Computed values

We ran DFT-r2SCAN on LaPdAs (P63/mmc) and found that its imaginary part of the interband dielectric function at 0.5 eV is 2.0, its imaginary part of the interband dielectric function at 0.75 eV is 1.5, its imaginary part of the interband dielectric function at 1 eV is 1.7, its imaginary part of the interband dielectric function at 1.25 eV is 4.0, its imaginary part of the interband dielectric function at 1.5 eV is 23 and its imaginary part of the interband dielectric function at 2 eV is 22.
We ran DFT-r2SCAN on Ba2MgPd2 (C2/m) and found that its unscreened Drude ħω_p is 2.49 eV, its unscreened plasma energy (minimum over polarisation directions) is 2.32 eV, its lowest plasmon energy ħω_pl is 7.16 eV, its quasi-static Q_LSPR (−ε1/ε2) at 633 nm is 0.07, its solar absorptance of an opaque sample is 47 % and its luminous transmittance T_lum for a 10 nm thin film is 39 %.
When Bi3TiTaO9 (P21) is calculated with DFT-r2SCAN, the Pugh's ductility index (B/G) is 1.35, the longitudinal sound velocity is 4.17 km/s, the speed of sound (transverse waves) is 2.54 km/s, the Debye velocity is 2.81 km/s, the ΘD is 353 K and the minimum phonon thermal conductivity is 0.92 W/m-K.
We ran r2SCAN+rVV10 on La4P2Cl3 (P-3m1) and found that its 5d orbital population per La atom (occupied states) is 2.0, its centroid of the occupied La 5d PDOS (EF = 0) is -3.03 eV, its 4f orbital population per La atom (occupied states) is 0.2, its centroid of the occupied La 4f PDOS (EF = 0) is -2.49 eV, its 3p orbital population per P atom (occupied states) is 3.7 and its centroid of the occupied P 3p PDOS (EF = 0) is -2.84 eV.
When SrZnF4 (P21/c) is calculated with r2SCAN + spin-orbit coupling, the VB spin splitting is 0.00 meV, the valence-band linear Rashba/Dresselhaus spin-splitting coefficient is 0.00 eV Å, the spin-orbit-induced spin splitting in the conduction band is 0.00 meV and the k-linear conduction-band spin-splitting coefficient is 0.00 eV Å.
When KCeTe2 (R-3m) is calculated with DFT-HSE06, the calculated energy band gap is 2.2 eV.
When TaFeNiRh (Pmmm) is calculated with DFT-r2SCAN, the spectral reflectance R(λ) at 450 nm is 61 %, the spectral reflectance R(λ) at 550 nm is 62 %, the spectral reflectance R(λ) at 633 nm is 60 % and the spectral reflectance R(λ) at 650 nm is 60 %.
When La3In3AlGe2 (P-62m) is calculated with DFT-r2SCAN, the Ge 4p contribution to N(EF) in states per eV per Ge atom is 0.13.
When Ti2Fe2CoIrGa2 (P-4m2) is calculated with DFT-r2SCAN, the DOS at EF with SOC is 0.06 per eV per atom.
We ran DFT-r2SCAN on PdPt7Bi2P2 (I4/mmm) and found that its DOS at EF with SOC is 0.54 per eV per atom.
We ran DFT-r2SCAN on Ba6Ag5 (Immm) and found that its average partial charge on barium by Bader partitioning is 1.07 e and its average partial charge on silver by Bader partitioning is -1.28 e.
When Cs2CaNiCl6 (R-3m) is calculated with r2SCAN+U+rVV10, the average partial charge on cesium by Bader partitioning is 0.88 e, the average partial charge on calcium by Bader partitioning is 1.57 e, the average partial charge on nickel by Bader partitioning is 1.19 e and the average partial charge on chlorine by Bader partitioning is -0.75 e.